With hybrid DFT (HSE06), we obtain for Bi3(TeO6)(BO3) [P6_3, #173] a calculated min. direct gap of 4.14 eV.
Calculations on brownmillerite Ca2Al2O5 with hybrid DFT (HSE06) yield a calculated min. direct gap of 5.34 eV, a D_calc of 3.50 g/cm3 and a ΔE vs. competing phases of 13 meV/atom. Measurements on Ca2Al2O5 (Ima2) find a density of 3.481 g/cm³ (X-ray density).